{"formula": "wurtzite CdS", "sg": "P63mc", "case": "P on Cd's site", "xc": "G₀W₀@r²SCAN + r²SCAN+rVV10 relaxation energies", "remark": "an unsure finite-size correction; not converged with the cell's size; not checked against measurements", "transition level above valence band (+3/+1) [eV]": 1.02}
{"formula": "diamond (C)", "case": "Ru substitutional (Ru(C))", "xc": "HSE06", "remark": "less sure for a partly filled d or f shell; the host's gap may be too narrow", "transition level above valence band (+1/0) [eV]": 0.13, "transition level below conduction band (+1/0) [eV]": 5.16, "transition level above valence band (0/-1) [eV]": 4.92, "transition level below conduction band (0/-1) [eV]": 0.38}
{"formula": "wurtzite BeO", "sg": "P6_3mc", "case": "substitutional P impurity at the Be site (P(Be))", "xc": "DD-RSH-CAM", "remark": "a charge may not be stable; the host's gap may be too wide", "transition level above valence band (+1/0) [eV]": 7.28, "transition level below conduction band (+1/0) [eV]": 4.39, "transition level above valence band (0/-1) [eV]": 7.31, "transition level below conduction band (0/-1) [eV]": 4.36}
{"formula": "Si-I", "case": "Ag substitutional (Ag(Si))", "xc": "DD-RSH-CAM", "remark": "less sure for a partly filled d or f shell", "transition level above valence band (+1/0) [eV]": 0.39, "transition level below conduction band (+1/0) [eV]": 0.70, "transition level above valence band (0/-1) [eV]": 0.78, "transition level below conduction band (0/-1) [eV]": 0.30, "lab value": "Si (Fd-3m): defect level above the valence band 0.32 eV (for Ag, donor), defect level below the conduction band 0.79 eV (for Ag, donor), defect level above the valence band 0.34 eV (for Ag, 300 K, acceptor), defect level below the conduction band 0.54 eV (single crystal, for Ag, acceptor)"}
{"formula": "Si adatom on free-standing monolayer 2H-WS2", "xc": "r²SCAN+rVV10 with spin–orbit coupling", "remark": "such values missed their lab check", "transition level above valence band (+2/+1) [eV]": -0.24, "transition level below conduction band (+2/+1) [eV]": 1.96, "transition level relative to the vacuum level (+2/+1) [eV]": -5.97, "transition level above valence band (+1/0) [eV]": 0.52, "transition level below conduction band (+1/0) [eV]": 1.19, "transition level relative to the vacuum level (+1/0) [eV]": -5.20}
{"formula": "freestanding 1T-PtS2 monolayer with one Sb adatom", "xc": "r²SCAN+rVV10 with spin–orbit coupling", "remark": "such values missed their lab check", "transition level above valence band (+2/+1) [eV]": -0.58, "transition level below conduction band (+2/+1) [eV]": 2.60, "transition level relative to the vacuum level (+2/+1) [eV]": -7.18, "transition level above valence band (+1/0) [eV]": 0.49, "transition level below conduction band (+1/0) [eV]": 1.53, "transition level relative to the vacuum level (+1/0) [eV]": -6.11}
{"formula": "rhombohedral YOF", "case": "substitutional P impurity at the O site (P(O))", "xc": "DD-RSH-CAM", "remark": "the host's gap may be too wide; this method missed its lab check", "transition level above valence band (+3/+1) [eV]": 4.29, "transition level below conduction band (+3/+1) [eV]": 4.23, "transition level above valence band (+1/-1) [eV]": 4.59, "transition level below conduction band (+1/-1) [eV]": 3.94}
{"formula": "tetragonal PbTiO3", "case": "substitutional P impurity at the O site (P(O)), lattice site of multiplicity 1 and Wyckoff letter b, bonded to 1 Ti, bond lengths averaging 1.76 Å", "xc": "r²SCAN with HSE06 band edges", "remark": "an unsure finite-size correction; a lower state may be missing; the host's gap is unsure; this method missed its lab check", "transition level above valence band (+7/-1) [eV]": 1.59, "transition level below conduction band (+7/-1) [eV]": 1.46}